DFT results

phonons alone in r2SCAN, at 300 K predicts that BaCu [P63/mmc] has a mean free path of electrons at 300 K in r2SCAN, with any correction for spin-orbit coupling of 11.0 nm and a phonon-limited resistivity at 300 K in r2SCAN, with any correction for spin-orbit coupling of 32.28 μΩ cm.
phonons alone in r2SCAN, at 300 K gives LaNi2In2 [C2/m] a mean free path of electrons at 300 K in r2SCAN, with any correction for spin-orbit coupling of 6.5 nm and a phonon-limited resistivity at 300 K of 25.69 μΩ cm.
phonons alone in r2SCAN, at 300 K predicts that antiperovskite Pr3InN has a mean free path of electrons at 300 K in r2SCAN, with any correction for spin-orbit coupling of 8.4 nm and a phonon-limited resistivity at 300 K of 32.98 μΩ cm.
phonons alone in r2SCAN, at 300 K predicts that La2Pd2In [P4/mbm] has a mean free path of electrons at 300 K in r2SCAN, with any correction for spin-orbit coupling of 3.6 nm and a phonon-limited resistivity at 300 K of 56.69 μΩ cm.
the Boltzmann equation for a metal (on r2SCAN's electron-phonon coupling, with PBEsol's spin-orbit correction) gives TiTa6Mo5 [Cmmm] a mean free path of electrons at 300 K in r2SCAN, with any correction for spin-orbit coupling of 4.9 nm, a phonon-limited resistivity at 300 K in r2SCAN, with any correction for spin-orbit coupling of 22.15 μΩ cm, a resistivity at 300 K of a square wire 8 nm wide in r2SCAN, with any correction for spin-orbit coupling of 21.9 μΩ cm, a Drude lifetime of the electrons at 300 K in r2SCAN, with any correction for spin-orbit coupling of 8.5 fs, a ratio of the highest to the lowest resistivity by direction in r2SCAN, with any correction for spin-orbit coupling of 2.01 and a phonon-limited resistivity at 300 K along the best direction in r2SCAN, with any correction for spin-orbit coupling of 15.69 μΩ cm.
phonons alone in r2SCAN, at 300 K gives Sc5Zr3N8 [R-3m] a mean free path of electrons at 300 K in r2SCAN, with any correction for spin-orbit coupling of 11.3 nm and a phonon-limited resistivity at 300 K of 11.79 μΩ cm.
the Boltzmann equation for a metal (on r2SCAN's electron-phonon coupling, with PBEsol's spin-orbit correction) predicts that RbAu3Sn4 [P4/mmm] has a mean free path of electrons at 300 K in r2SCAN, with any correction for spin-orbit coupling of 5.5 nm, a phonon-limited resistivity at 300 K in r2SCAN, with any correction for spin-orbit coupling of 33.78 μΩ cm, a resistivity at 300 K of a square wire 8 nm wide in r2SCAN, with any correction for spin-orbit coupling of 44.2 μΩ cm, a Drude lifetime of the electrons at 300 K in r2SCAN, with any correction for spin-orbit coupling of 6.2 fs, a ratio of the highest to the lowest resistivity by direction of 3.18 and a phonon-limited resistivity at 300 K along the best direction of 26.06 μΩ cm.
the Boltzmann equation for a metal (on r2SCAN's electron-phonon coupling, with PBEsol's spin-orbit correction) gives HfTi3N4 [Pm-3m] a mean free path of electrons at 300 K in r2SCAN, with any correction for spin-orbit coupling of 3.1 nm, a phonon-limited resistivity at 300 K of 21.10 μΩ cm, a resistivity at 300 K of a square wire 8 nm wide in r2SCAN, with any correction for spin-orbit coupling of 26.0 μΩ cm, a Drude lifetime of the electrons at 300 K in r2SCAN, with any correction for spin-orbit coupling of 4.0 fs, a ratio of the highest to the lowest resistivity by direction in r2SCAN, with any correction for spin-orbit coupling of 1.00 and a phonon-limited resistivity at 300 K along the best direction in r2SCAN, with any correction for spin-orbit coupling of 21.10 μΩ cm.
phonons alone in r2SCAN, at 300 K gives In2Ti5N3 [R-3m] a mean free path of electrons at 300 K in r2SCAN, with any correction for spin-orbit coupling of 3.7 nm and a phonon-limited resistivity at 300 K in r2SCAN, with any correction for spin-orbit coupling of 59.30 μΩ cm.
phonons alone in r2SCAN, at 300 K gives Sc2InN [P63/mmc] a mean free path of electrons at 300 K in r2SCAN, with any correction for spin-orbit coupling of 6.6 nm and a phonon-limited resistivity at 300 K of 21.63 μΩ cm.
the Boltzmann equation for a metal (on r2SCAN's electron-phonon coupling, with PBEsol's spin-orbit correction) predicts that Pa3Al [I4/mmm] has a mean free path of electrons at 300 K in r2SCAN, with any correction for spin-orbit coupling of 4.5 nm, a phonon-limited resistivity at 300 K in r2SCAN, with any correction for spin-orbit coupling of 27.50 μΩ cm, a resistivity at 300 K of a square wire 8 nm wide in r2SCAN, with any correction for spin-orbit coupling of 36.2 μΩ cm, a Drude lifetime of the electrons at 300 K of 10.6 fs, a ratio of the highest to the lowest resistivity by direction in r2SCAN, with any correction for spin-orbit coupling of 1.58 and a phonon-limited resistivity at 300 K along the best direction in r2SCAN, with any correction for spin-orbit coupling of 24.14 μΩ cm.
phonons alone in r2SCAN, at 300 K predicts that Pd3Se2 [R32] has a mean free path of electrons at 300 K in r2SCAN, with any correction for spin-orbit coupling of 9.1 nm and a phonon-limited resistivity at 300 K in r2SCAN, with any correction for spin-orbit coupling of 25.88 μΩ cm.
the Boltzmann equation for a metal (on r2SCAN's electron-phonon coupling, with PBEsol's spin-orbit correction) gives HgCd2 [I4/mmm] a mean free path of electrons at 300 K in r2SCAN, with any correction for spin-orbit coupling of 7.7 nm, a phonon-limited resistivity at 300 K in r2SCAN, with any correction for spin-orbit coupling of 15.59 μΩ cm, a resistivity at 300 K of a square wire 8 nm wide in r2SCAN, with any correction for spin-orbit coupling of 25.4 μΩ cm, a Drude lifetime of the electrons at 300 K in r2SCAN, with any correction for spin-orbit coupling of 5.5 fs, a ratio of the highest to the lowest resistivity by direction in r2SCAN, with any correction for spin-orbit coupling of 1.09 and a phonon-limited resistivity at 300 K along the best direction in r2SCAN, with any correction for spin-orbit coupling of 14.78 μΩ cm.
phonons alone in r2SCAN, at 300 K gives Zr2InN MAX phase a mean free path of electrons at 300 K in r2SCAN, with any correction for spin-orbit coupling of 6.5 nm and a phonon-limited resistivity at 300 K of 30.89 μΩ cm.
phonons alone in r2SCAN, at 300 K predicts that ZrTiC [C2/m] has a mean free path of electrons at 300 K in r2SCAN, with any correction for spin-orbit coupling of 4.5 nm and a phonon-limited resistivity at 300 K of 36.30 μΩ cm.
the Boltzmann equation for a metal (on r2SCAN's electron-phonon coupling, with PBEsol's spin-orbit correction) gives Pd2Te3 [R-3m] a mean free path of electrons at 300 K in r2SCAN, with any correction for spin-orbit coupling of 6.8 nm, a phonon-limited resistivity at 300 K in r2SCAN, with any correction for spin-orbit coupling of 31.03 μΩ cm, a resistivity at 300 K of a square wire 8 nm wide in r2SCAN, with any correction for spin-orbit coupling of 42.1 μΩ cm, a Drude lifetime of the electrons at 300 K in r2SCAN, with any correction for spin-orbit coupling of 9.6 fs, a ratio of the highest to the lowest resistivity by direction of 2.51 and a phonon-limited resistivity at 300 K along the best direction of 24.81 μΩ cm.
phonons alone in r2SCAN, at 300 K predicts that Zr2Mo2C3 [C2/m] has a mean free path of electrons at 300 K in r2SCAN, with any correction for spin-orbit coupling of 5.2 nm and a phonon-limited resistivity at 300 K of 31.87 μΩ cm.
the Boltzmann equation for a metal (on r2SCAN's electron-phonon coupling, with PBEsol's spin-orbit correction) predicts that Mg3Ir2P2 [Cmcm] has a mean free path of electrons at 300 K in r2SCAN, with any correction for spin-orbit coupling of 5.1 nm, a phonon-limited resistivity at 300 K of 103.47 μΩ cm, a resistivity at 300 K of a square wire 8 nm wide in r2SCAN, with any correction for spin-orbit coupling of 76.6 μΩ cm, a Drude lifetime of the electrons at 300 K in r2SCAN, with any correction for spin-orbit coupling of 12.6 fs, a ratio of the highest to the lowest resistivity by direction in r2SCAN, with any correction for spin-orbit coupling of 3.88 and a phonon-limited resistivity at 300 K along the best direction in r2SCAN, with any correction for spin-orbit coupling of 56.93 μΩ cm.
the Boltzmann equation for a metal (on r2SCAN's electron-phonon coupling, with PBEsol's spin-orbit correction) predicts that Mg2IrCu3 [R-3m] has a mean free path of electrons at 300 K in r2SCAN, with any correction for spin-orbit coupling of 9.2 nm, a phonon-limited resistivity at 300 K of 15.61 μΩ cm, a resistivity at 300 K of a square wire 8 nm wide in r2SCAN, with any correction for spin-orbit coupling of 25.9 μΩ cm, a Drude lifetime of the electrons at 300 K in r2SCAN, with any correction for spin-orbit coupling of 17.0 fs, a ratio of the highest to the lowest resistivity by direction in r2SCAN, with any correction for spin-orbit coupling of 1.65 and a phonon-limited resistivity at 300 K along the best direction in r2SCAN, with any correction for spin-orbit coupling of 13.56 μΩ cm.
the Boltzmann equation for a metal (on r2SCAN's electron-phonon coupling, with PBEsol's spin-orbit correction) gives InGaTe [P3m1] a mean free path of electrons at 300 K in r2SCAN, with any correction for spin-orbit coupling of 7.4 nm, a phonon-limited resistivity at 300 K in r2SCAN, with any correction for spin-orbit coupling of 30.32 μΩ cm, a resistivity at 300 K of a square wire 8 nm wide in r2SCAN, with any correction for spin-orbit coupling of 47.4 μΩ cm, a Drude lifetime of the electrons at 300 K in r2SCAN, with any correction for spin-orbit coupling of 6.9 fs, a ratio of the highest to the lowest resistivity by direction of 1.36 and a phonon-limited resistivity at 300 K along the best direction of 24.99 μΩ cm.
the Boltzmann equation for a metal (on r2SCAN's electron-phonon coupling, with PBEsol's spin-orbit correction) gives Zr2TaC [R-3m] a mean free path of electrons at 300 K in r2SCAN, with any correction for spin-orbit coupling of 2.2 nm, a phonon-limited resistivity at 300 K of 56.65 μΩ cm, a resistivity at 300 K of a square wire 8 nm wide in r2SCAN, with any correction for spin-orbit coupling of 41.3 μΩ cm, a Drude lifetime of the electrons at 300 K in r2SCAN, with any correction for spin-orbit coupling of 4.9 fs, a ratio of the highest to the lowest resistivity by direction in r2SCAN, with any correction for spin-orbit coupling of 2.42 and a phonon-limited resistivity at 300 K along the best direction in r2SCAN, with any correction for spin-orbit coupling of 34.51 μΩ cm.
phonons alone in r2SCAN, at 300 K gives ScRh6Ge4 [P-6m2] a mean free path of electrons at 300 K in r2SCAN, with any correction for spin-orbit coupling of 6.9 nm and a phonon-limited resistivity at 300 K in r2SCAN, with any correction for spin-orbit coupling of 39.86 μΩ cm.
phonons alone in r2SCAN, at 300 K predicts that ZrRh2Cu [P4/mmm] has a mean free path of electrons at 300 K in r2SCAN, with any correction for spin-orbit coupling of 7.9 nm and a phonon-limited resistivity at 300 K in r2SCAN, with any correction for spin-orbit coupling of 19.23 μΩ cm.
phonons alone in r2SCAN, at 300 K predicts that rock-salt ZrN [Fm-3m] has a mean free path of electrons at 300 K in r2SCAN, with any correction for spin-orbit coupling of 4.8 nm and a phonon-limited resistivity at 300 K in r2SCAN, with any correction for spin-orbit coupling of 14.45 μΩ cm.
phonons alone in r2SCAN, at 300 K predicts that In2AsSe [P4/mmm] has a mean free path of electrons at 300 K in r2SCAN, with any correction for spin-orbit coupling of 12.1 nm and a phonon-limited resistivity at 300 K in r2SCAN, with any correction for spin-orbit coupling of 14.25 μΩ cm.
the Boltzmann equation for a metal (on r2SCAN's electron-phonon coupling, with PBEsol's spin-orbit correction) predicts that Sr2PtCu [R3m] has a mean free path of electrons at 300 K in r2SCAN, with any correction for spin-orbit coupling of 13.0 nm, a phonon-limited resistivity at 300 K of 15.13 μΩ cm, a resistivity at 300 K of a square wire 8 nm wide in r2SCAN, with any correction for spin-orbit coupling of 29.2 μΩ cm, a Drude lifetime of the electrons at 300 K in r2SCAN, with any correction for spin-orbit coupling of 20.4 fs, a ratio of the highest to the lowest resistivity by direction in r2SCAN, with any correction for spin-orbit coupling of 1.27 and a phonon-limited resistivity at 300 K along the best direction in r2SCAN, with any correction for spin-orbit coupling of 14.06 μΩ cm.
phonons alone in r2SCAN, at 300 K predicts that Pd4Si [Cmmm] has a mean free path of electrons at 300 K in r2SCAN, with any correction for spin-orbit coupling of 17.9 nm and a phonon-limited resistivity at 300 K in r2SCAN, with any correction for spin-orbit coupling of 7.08 μΩ cm.
phonons alone in r2SCAN, at 300 K predicts that NbMo2C2 [R-3m] has a mean free path of electrons at 300 K in r2SCAN, with any correction for spin-orbit coupling of 3.4 nm and a phonon-limited resistivity at 300 K of 25.78 μΩ cm.
phonons alone in r2SCAN, at 300 K gives Y3Ti2N4 [C2/m] a mean free path of electrons at 300 K in r2SCAN, with any correction for spin-orbit coupling of 5.6 nm and a phonon-limited resistivity at 300 K of 54.29 μΩ cm.
phonons alone in r2SCAN, at 300 K gives Mg5Ag [Amm2] a mean free path of electrons at 300 K in r2SCAN, with any correction for spin-orbit coupling of 27.0 nm and a phonon-limited resistivity at 300 K in r2SCAN, with any correction for spin-orbit coupling of 5.35 μΩ cm.
the Boltzmann equation for a metal (on r2SCAN's electron-phonon coupling, with PBEsol's spin-orbit correction) gives ScHf3 [P63/mmc] a mean free path of electrons at 300 K in r2SCAN, with any correction for spin-orbit coupling of 5.0 nm, a phonon-limited resistivity at 300 K in r2SCAN, with any correction for spin-orbit coupling of 47.55 μΩ cm, a resistivity at 300 K of a square wire 8 nm wide in r2SCAN, with any correction for spin-orbit coupling of 53.1 μΩ cm, a Drude lifetime of the electrons at 300 K in r2SCAN, with any correction for spin-orbit coupling of 11.0 fs, a ratio of the highest to the lowest resistivity by direction in r2SCAN, with any correction for spin-orbit coupling of 1.02 and a phonon-limited resistivity at 300 K along the best direction in r2SCAN, with any correction for spin-orbit coupling of 47.25 μΩ cm.
the Boltzmann equation for a metal (on r2SCAN's electron-phonon coupling, with PBEsol's spin-orbit correction) predicts that Pt7Sb [Fm-3m] has a mean free path of electrons at 300 K in r2SCAN, with any correction for spin-orbit coupling of 2.6 nm, a phonon-limited resistivity at 300 K in r2SCAN, with any correction for spin-orbit coupling of 70.98 μΩ cm, a resistivity at 300 K of a square wire 8 nm wide in r2SCAN, with any correction for spin-orbit coupling of 83.4 μΩ cm, a Drude lifetime of the electrons at 300 K of 6.92 fs, a ratio of the highest to the lowest resistivity by direction in r2SCAN, with any correction for spin-orbit coupling of 1.00 and a phonon-limited resistivity at 300 K along the best direction in r2SCAN, with any correction for spin-orbit coupling of 70.98 μΩ cm.